We ran CCSD(T)//ωB97X-D3(BJ) on the gas-phase dissociative electron attachment e⁻ + LaH(vinyl)2 → La(vinyl)2 + H⁻ (remark: not checked against measurements) and found that its thermochemical reaction threshold ΔE(0 K) is 2.22 eV.